Relaxed structures from a DFT study of Pd on Si's site at the perfect screw dislocation in Si (Fd-3m)

They can include metastable forms and reference structures, such as a clean host or a free molecule. Learned potentials proposed many of the starting structures, and made any amorphous part.

The defect in the dipole's cell (PdSi575), relaxed in r2SCAN:
576
Lattice="20.3435 -18.8596 1.9249 19.8426 18.8596 -1.9245 0 0 15.3992" pbc="T T T"
Si 28.894 9.811 -0.94
Si 13.282 8.968 -0.693
Si 26.659 9.071 -0.72
Si 13.278 6.612 -0.627
Si 15.501 9.776 -0.555
Si 24.413 13.009 -0.569
Si 17.765 5.878 -0.458
Si 24.445 5.925 -0.516
Si 19.974 9.039 -0.49
Si 22.196 9.844 -0.528
Si 15.501 12.135 -0.529
Si 22.189 12.203 -0.483
Si 19.984 6.683 -0.443
Si 17.721 12.934 -0.45
Si 17.795 3.523 -0.316
Si 17.7 15.289 -0.325
Si 19.911 16.104 -0.298
Si 19.849 18.456 -0.055
Si 15.737 0.364 -0.026
Si 39.059 0.382 -0.002
Si 13.572 -0.453 0.05
Si 5.595 0.443 0.079
Si 28.815 0.518 0.317
Si 34.397 3.384 0.308
Si 24.649 -3.507 0.396
Si 13.505 -2.812 0.361
Si 5.483 2.787 0.356
Si 26.872 -2.699 0.539
Si 11.32 -3.702 0.646
Si 7.716 3.51 0.606
Si 11.307 -6.022 0.724
Pd 32.223 2.443 0.714
Si 7.709 5.885 0.701
Si 29.143 -6.664 0.834
Si 30.025 6.664 0.889
Si 30.022 9.024 0.935
Si 9.924 6.656 1.047
Si 9.924 9.021 0.967
Si 9.056 -6.688 1.052
Si 31.358 -5.891 1.173
Si 27.77 6.005 1.195
Si 12.16 9.768 1.185
Si 31.343 -3.511 1.263
Si 12.206 2.679 1.35
Si 27.771 3.687 1.292
Si 14.41 5.846 1.345
Si 25.548 9.849 1.251
Si 25.546 12.213 1.306
Si 6.764 -2.664 1.38
Si 16.632 6.647 1.44
Si 23.327 6.706 1.418
Si 16.625 9.004 1.386
Si 23.321 9.064 1.38
Si 18.847 9.806 1.432
Si 14.369 12.943 1.367
Si 4.545 -3.487 1.5
Si 33.553 -2.735 1.483
Si 14.427 3.487 1.494
Si 21.108 5.903 1.489
Si 18.838 12.162 1.47
Si 21.057 12.968 1.464
Si 10.287 -0.549 1.603
Si 18.922 2.735 1.642
Si 25.581 2.793 1.553
Si 21.135 3.546 1.624
Si 21.029 15.322 1.599
Si 33.45 -0.349 1.762
Si 25.514 0.433 1.848
Si 23.346 -0.383 1.923
Si 2.195 0.416 1.901
Si 12.406 0.354 1.884
Si 18.992 0.385 1.907
Si 35.699 0.362 1.892
Si 16.784 -0.431 1.957
Si 6.677 -0.338 2.025
Si 19.141 -16.126 2.171
Si 21.356 -15.308 2.197
Si 21.279 -3.544 2.21
Si 16.833 -2.785 2.187
Si 35.567 2.702 2.225
Si 21.339 -12.954 2.329
Si 19.081 -6.712 2.339
Si 21.301 -5.901 2.348
Si 14.62 -3.59 2.292
Si 23.491 -2.727 2.256
Si 4.355 3.574 2.281
Si 16.844 -12.26 2.371
Si 23.56 -12.15 2.405
Si 16.853 -9.888 2.425
Si 23.561 -9.792 2.438
Si 19.081 -9.075 2.38
Si 14.631 -5.945 2.423
Si 14.6 -13.092 2.469
Si 25.789 -6.628 2.513
Si 10.155 -2.773 2.514
Si 12.412 -9.092 2.631
Si 25.782 -8.984 2.576
Si 12.416 -6.743 2.636
Si 28.039 -3.492 2.584
Si 31.103 3.594 2.595
Si 28.026 -5.861 2.7
Si 8.813 2.869 2.653
Si 28.805 0.596 2.839
Si 31.108 5.91 2.798
Si 8.711 0.563 2.929
Si 28.893 9.829 2.918
Si 7.936 -5.867 3.042
Si 11.059 5.852 3.041
Si 32.504 -6.739 3.097
Si 7.947 -3.498 3.156
Si 30.246 -2.761 3.216
Si 28.907 2.905 3.158
Si 11.062 3.485 3.182
Si 13.284 6.638 3.228
Si 26.662 6.719 3.178
Si 13.276 9.001 3.16
Si 26.662 9.075 3.159
Si 24.441 5.932 3.342
Si 15.5 9.793 3.287
Si 22.194 9.837 3.318
Si 15.49 12.155 3.307
Si 24.41 12.998 3.269
Si 34.695 -3.547 3.405
Si 17.759 5.868 3.387
Si 19.979 6.676 3.402
Si 19.972 9.032 3.355
Si 22.189 12.194 3.363
Si 17.714 12.943 3.398
Si 36.919 -2.778 3.534
Si 3.395 -2.718 3.48
Si 15.568 2.698 3.476
Si 17.785 3.512 3.528
Si 24.461 3.577 3.473
Si 17.69 15.299 3.524
Si 22.25 2.767 3.573
Si 19.903 16.109 3.553
Si 26.774 -0.331 3.727
Si 3.242 -0.378 3.815
Si 36.871 -0.427 3.767
Si 15.609 0.356 3.831
Si 22.297 0.416 3.835
Si 32.477 0.418 3.839
Si 39.077 0.386 3.821
Si 19.831 18.459 3.816
Si 13.383 -0.459 3.932
Si 20.106 -0.403 3.861
Si 5.407 0.436 3.896
Si 22.486 -16.094 4.094
Si 17.975 -15.346 4.108
Si 17.953 -3.571 4.127
Si 20.164 -2.755 4.105
Si 30.382 -0.539 4.131
Si 24.637 -3.487 4.244
Si 13.491 -2.804 4.21
Si 5.47 2.795 4.205
Si 34.48 3.489 4.245
Si 17.988 -12.995 4.273
Si 24.683 -12.932 4.332
Si 20.214 -12.186 4.261
Si 20.212 -9.828 4.306
Si 22.436 -9.021 4.348
Si 15.754 -6.73 4.334
Si 22.435 -6.661 4.298
Si 17.972 -5.927 4.257
Si 13.51 -12.25 4.448
Si 15.751 -9.088 4.367
Si 24.658 -5.85 4.393
Si 26.856 -2.661 4.362
Si 32.241 2.733 4.409
Si 26.907 -12.15 4.504
Si 13.535 -9.895 4.507
Si 26.908 -9.795 4.516
Si 11.259 -3.526 4.461
Si 7.656 3.685 4.492
Si 11.266 -5.901 4.561
Si 7.668 6.004 4.566
Si 29.146 -6.683 4.689
Si 29.138 -9.042 4.762
Si 29.993 6.708 4.757
Si 9.928 9.026 4.818
Si 30.007 9.054 4.808
Si 9.05 -6.667 4.91
Si 9.921 6.668 4.892
Si 31.397 -6.015 5.009
Si 31.41 -3.695 5.079
Si 27.791 5.899 5.069
Si 12.157 9.778 5.062
Si 25.531 9.875 5.102
Si 6.774 -2.696 5.2
Si 12.217 2.65 5.228
Si 27.787 3.523 5.174
Si 14.41 5.834 5.192
Si 16.627 9.002 5.226
Si 23.313 9.067 5.233
Si 25.531 12.228 5.161
Si 14.38 12.919 5.235
Si 4.553 -3.504 5.336
Si 14.438 3.471 5.348
Si 21.099 5.907 5.339
Si 16.633 6.643 5.287
Si 23.316 6.71 5.27
Si 18.85 9.805 5.279
Si 18.843 12.162 5.312
Si 21.065 12.97 5.309
Si 33.591 -2.793 5.351
Si 25.567 2.79 5.412
Si 21.041 15.327 5.44
Si 8.693 0.532 5.45
Si 18.911 2.738 5.49
Si 21.123 3.552 5.473
Si 6.574 -0.372 5.729
Si 33.657 -0.431 5.652
Si 18.972 0.385 5.733
Si 25.685 0.445 5.67
Si 16.782 -0.434 5.76
Si 23.463 -0.373 5.767
Si 2.195 0.415 5.797
Si 35.826 0.366 5.75
Si 12.304 0.324 5.878
Si 19.129 -16.125 5.999
Si 21.351 -15.316 6.031
Si 16.827 -2.785 6.027
Si 14.617 -3.594 6.136
Si 21.289 -3.531 6.064
Si 23.505 -2.716 6.115
Si 35.663 2.705 6.085
Si 4.348 3.573 6.131
Si 21.343 -12.961 6.174
Si 16.872 -12.214 6.226
Si 19.094 -9.053 6.233
Si 19.091 -6.696 6.192
Si 21.311 -5.888 6.201
Si 14.65 -13.015 6.328
Si 23.565 -12.157 6.253
Si 16.873 -9.857 6.277
Si 23.56 -9.801 6.286
Si 14.632 -5.949 6.263
Si 25.788 -9.017 6.418
Si 12.409 -6.731 6.438
Si 25.784 -6.654 6.355
Si 28.008 -3.499 6.402
Si 8.821 2.755 6.359
Si 12.404 -9.087 6.454
Si 28.009 -5.867 6.541
Si 10.165 -2.882 6.508
Si 31.113 3.495 6.475
Si 31.127 5.862 6.591
Si 30.361 -0.571 6.65
Si 10.269 -0.576 6.782
Si 28.882 9.838 6.78
Si 7.918 -5.862 6.904
Si 30.256 -2.88 6.921
Si 11.041 5.846 6.884
Si 32.502 -6.727 6.994
Si 7.917 -3.497 7.036
Si 11.03 3.478 7.004
Si 26.645 6.735 6.988
Si 13.283 8.965 7.004
Si 26.652 9.083 6.987
Si 28.908 2.771 7.109
Si 13.279 6.61 7.072
Si 15.505 9.767 7.137
Si 24.413 13.009 7.132
Si 17.765 5.88 7.241
Si 24.435 5.93 7.189
Si 19.974 9.04 7.209
Si 22.197 9.844 7.174
Si 15.508 12.121 7.157
Si 22.189 12.203 7.217
Si 17.724 12.93 7.246
Si 34.708 -3.586 7.272
Si 3.416 -2.721 7.321
Si 15.587 2.708 7.337
Si 24.445 3.576 7.327
Si 19.985 6.683 7.258
Si 36.92 -2.784 7.396
Si 22.237 2.768 7.419
Si 17.799 3.525 7.387
Si 17.707 15.284 7.367
Si 19.917 16.102 7.397
Si 32.399 0.332 7.536
Si 22.289 0.414 7.642
Si 19.86 18.454 7.637
Si 3.374 -0.376 7.67
Si 20.083 -0.403 7.689
Si 26.666 -0.37 7.712
Si 36.875 -0.435 7.66
Si 15.739 0.365 7.674
Si 39.064 0.385 7.695
Si 13.574 -0.451 7.75
Si 5.598 0.44 7.776
Si 22.475 -16.092 7.946
Si 18.03 -15.339 7.971
Si 17.944 -3.565 7.974
Si 20.155 -2.753 7.952
Si 28.784 0.538 7.985
Si 18.008 -12.986 8.12
Si 20.226 -12.18 8.109
Si 22.436 -6.664 8.148
Si 17.965 -5.921 8.107
Si 24.644 -3.505 8.095
Si 13.506 -2.81 8.061
Si 5.481 2.785 8.051
Si 34.523 3.47 8.076
Si 24.684 -12.931 8.19
Si 20.22 -9.825 8.154
Si 15.749 -9.082 8.218
Si 22.441 -9.021 8.196
Si 15.746 -6.725 8.186
Si 24.659 -5.864 8.24
Si 26.865 -2.696 8.236
Si 32.307 2.647 8.232
Si 13.518 -12.228 8.296
Si 11.321 -3.7 8.347
Si 7.714 3.509 8.303
Si 26.9 -12.13 8.401
Si 13.522 -9.864 8.357
Si 26.905 -9.78 8.393
Si 11.307 -6.019 8.426
Si 7.707 5.883 8.4
Si 29.142 -6.672 8.532
Si 29.141 -9.036 8.613
Si 30.016 6.672 8.584
Si 30.022 9.031 8.645
Si 9.923 6.651 8.747
Si 9.923 9.015 8.666
Si 9.052 -6.67 8.764
Si 31.358 -5.904 8.873
Si 27.763 6.008 8.896
Si 12.159 9.758 8.885
Si 31.353 -3.53 8.962
Si 27.755 3.69 8.98
Si 14.41 5.846 9.045
Si 25.547 9.852 8.96
Si 25.544 12.216 9.012
Si 6.765 -2.667 9.082
Si 12.205 2.679 9.05
Si 16.632 6.647 9.141
Si 23.328 6.708 9.126
Si 16.625 9.005 9.086
Si 23.319 9.065 9.086
Si 18.847 9.806 9.133
Si 14.386 12.891 9.068
Si 4.544 -3.487 9.2
Si 33.586 -2.808 9.2
Si 14.427 3.488 9.194
Si 21.108 5.904 9.194
Si 18.838 12.161 9.17
Si 21.056 12.967 9.165
Si 10.287 -0.549 9.304
Si 18.925 2.738 9.35
Si 25.572 2.796 9.253
Si 21.14 3.548 9.337
Si 21.029 15.321 9.299
Si 33.483 -0.464 9.47
Si 25.503 0.436 9.549
Si 23.338 -0.381 9.624
Si 2.203 0.415 9.597
Si 12.407 0.355 9.584
Si 18.993 0.387 9.61
Si 35.707 0.354 9.586
Si 16.786 -0.43 9.658
Si 6.677 -0.34 9.726
Si 19.157 -16.123 9.863
Si 21.366 -15.307 9.891
Si 21.28 -3.54 9.91
Si 16.834 -2.784 9.888
Si 35.666 2.698 9.938
Si 21.344 -12.952 10.027
Si 19.088 -6.701 10.038
Si 21.306 -5.894 10.048
Si 14.621 -3.589 9.992
Si 23.49 -2.724 9.956
Si 4.358 3.574 9.979
Si 16.879 -12.221 10.071
Si 23.563 -12.149 10.104
Si 16.874 -9.863 10.124
Si 23.563 -9.791 10.137
Si 19.095 -9.058 10.08
Si 14.632 -5.944 10.123
Si 14.656 -13.027 10.165
Si 25.788 -6.629 10.211
Si 10.155 -2.772 10.215
Si 12.413 -9.09 10.332
Si 25.783 -8.985 10.274
Si 12.418 -6.742 10.336
Si 28.038 -3.498 10.276
Si 31.166 3.472 10.284
Si 28.025 -5.865 10.396
Si 8.81 2.869 10.352
Si 31.159 5.836 10.426
Si 28.805 0.561 10.503
Si 8.71 0.563 10.63
Si 28.903 9.811 10.633
Si 11.057 5.851 10.741
Si 32.507 -6.751 10.796
Si 7.935 -5.865 10.756
Si 28.923 2.863 10.81
Si 7.947 -3.495 10.864
Si 30.248 -2.777 10.907
Si 11.06 3.484 10.881
Si 13.283 6.636 10.929
Si 26.674 6.712 10.886
Si 13.276 8.999 10.862
Si 26.667 9.07 10.864
Si 24.45 5.93 11.05
Si 15.502 9.783 10.996
Si 22.192 9.838 11.022
Si 15.495 12.141 11.022
Si 24.408 13 10.972
Si 34.73 -3.622 11.098
Si 17.758 5.87 11.09
Si 19.978 6.677 11.105
Si 19.97 9.033 11.058
Si 22.186 12.196 11.065
Si 17.716 12.939 11.101
Si 36.934 -2.794 11.23
Si 3.395 -2.719 11.181
Si 15.567 2.699 11.177
Si 17.783 3.513 11.232
Si 24.49 3.576 11.191
Si 17.693 15.295 11.228
Si 22.27 2.768 11.285
Si 19.905 16.106 11.257
Si 26.775 -0.34 11.417
Si 3.242 -0.378 11.515
Si 36.896 -0.441 11.45
Si 32.512 0.341 11.512
Si 15.609 0.356 11.532
Si 22.301 0.416 11.541
Si 39.096 0.38 11.514
Si 19.832 18.456 11.519
Si 13.383 -0.46 11.633
Si 20.108 -0.401 11.564
Si 5.407 0.436 11.596
Si 22.492 -16.095 11.791
Si 18.035 -15.347 11.823
Si 17.954 -3.569 11.828
Si 20.166 -2.753 11.806
Si 30.388 -0.554 11.807
Si 24.638 -3.487 11.941
Si 13.491 -2.805 11.911
Si 5.469 2.795 11.906
Si 34.537 3.478 11.923
Si 18.006 -12.991 11.972
Si 24.683 -12.932 12.032
Si 20.225 -12.181 11.963
Si 20.219 -9.823 12.007
Si 22.442 -9.018 12.048
Si 15.756 -6.728 12.034
Si 22.438 -6.659 11.998
Si 17.974 -5.925 11.958
Si 13.541 -12.246 12.141
Si 15.757 -9.085 12.066
Si 24.661 -5.85 12.092
Si 26.858 -2.666 12.056
Si 32.33 2.659 12.103
Si 26.906 -12.151 12.204
Si 13.539 -9.892 12.208
Si 26.907 -9.796 12.216
Si 11.259 -3.528 12.162
Si 7.655 3.685 12.192
Si 11.267 -5.903 12.262
Si 7.667 6.004 12.267
Si 29.144 -6.689 12.386
Si 30.05 6.603 12.444
Si 29.137 -9.046 12.462
Si 9.927 9.027 12.519
Si 30.035 8.983 12.498
Si 9.056 -6.678 12.62
Si 9.92 6.668 12.593
Si 31.396 -6.028 12.707
Si 31.409 -3.71 12.772
Si 27.821 5.875 12.765
Si 12.157 9.778 12.764
Si 25.533 9.872 12.802
Si 6.772 -2.693 12.903
Si 12.214 2.649 12.927
Si 27.887 3.503 12.884
Si 14.409 5.833 12.893
Si 16.625 9.002 12.936
Si 23.314 9.066 12.933
Si 25.532 12.226 12.861
Si 14.377 12.92 12.945
Si 4.551 -3.502 13.039
Si 33.616 -2.876 13.02
Si 14.434 3.47 13.047
Si 21.101 5.906 13.04
Si 16.631 6.642 12.991
Si 23.319 6.708 12.971
Si 18.848 9.805 12.981
Si 18.842 12.163 13.017
Si 21.062 12.971 13.013
Si 25.634 2.782 13.123
Si 21.039 15.328 13.145
Si 8.691 0.532 13.151
Si 18.914 2.737 13.19
Si 21.128 3.551 13.175
Si 33.718 -0.541 13.285
Si 6.572 -0.37 13.432
Si 35.852 0.345 13.426
Si 18.972 0.384 13.435
Si 25.708 0.436 13.374
Si 16.782 -0.435 13.46
Si 23.476 -0.372 13.468
Si 2.196 0.414 13.5
Si 12.302 0.324 13.578
Si 19.164 -16.131 13.71
Si 21.375 -15.316 13.74
Si 16.826 -2.786 13.728
Si 14.616 -3.597 13.837
Si 21.293 -3.53 13.764
Si 23.511 -2.716 13.815
Si 35.666 2.681 13.784
Si 4.352 3.574 13.837
Si 21.348 -12.96 13.878
Si 16.881 -12.216 13.922
Si 19.097 -9.052 13.932
Si 19.093 -6.695 13.892
Si 21.313 -5.887 13.9
Si 14.663 -13.025 14.026
Si 23.568 -12.155 13.955
Si 16.876 -9.858 13.977
Si 23.563 -9.798 13.988
Si 14.631 -5.952 13.964
Si 25.792 -9.013 14.119
Si 12.408 -6.736 14.138
Si 25.788 -6.649 14.055
Si 28.015 -3.49 14.097
Si 8.821 2.755 14.06
Si 12.409 -9.095 14.153
Si 28.015 -5.86 14.239
Si 10.165 -2.883 14.207
Si 31.279 3.373 14.232
Si 30.385 -0.554 14.322
Si 31.175 5.779 14.324
Si 10.268 -0.577 14.481
Si 7.919 -5.863 14.603
Si 30.271 -2.867 14.613
Si 11.041 5.847 14.584
Si 32.5 -6.725 14.697
Si 7.917 -3.497 14.736
Si 11.029 3.479 14.704
Si 26.661 6.721 14.682
Si 28.995 2.743 14.87
Si 34.703 -3.581 14.985
Si 3.414 -2.72 15.024
Si 15.584 2.706 15.034
Si 24.469 3.57 15.019
Si 36.918 -2.785 15.099
Si 32.495 0.324 15.066
Si 22.252 2.765 15.113
Si 22.295 0.412 15.341
Si 3.371 -0.376 15.375
Si 20.087 -0.404 15.388
Si 26.69 -0.374 15.416
Si 36.87 -0.436 15.361
Si 22.482 -16.093 15.657
Si 18.035 -15.35 15.67
Si 17.944 -3.566 15.674
Si 20.156 -2.755 15.651
Si 17.999 -12.997 15.822
Si 20.22 -12.186 15.811
Si 22.436 -6.666 15.848
Si 17.964 -5.924 15.807
Si 24.686 -12.93 15.892
Si 20.216 -9.83 15.855
Si 15.749 -9.087 15.917
Si 22.438 -9.023 15.897
Si 15.745 -6.728 15.886
Si 24.659 -5.865 15.94
Si 13.53 -12.233 15.993
Si 26.902 -12.128 16.102
Si 13.522 -9.868 16.058
Si 26.907 -9.776 16.094
Si 29.143 -9.03 16.313
